1. AlRu [Pm-3m], random distribution of Ga on the Al sublattice, Al-site fraction 50%, overall site fraction 25.0/100, no phonons, direction-averaged: PBEsol + Kubo-Greenwood residual resistivity ρ_0 4.3 μΩ·cm, residual electrical resistivity normalized by defect concentration 0.17 μΩ cm per % of sites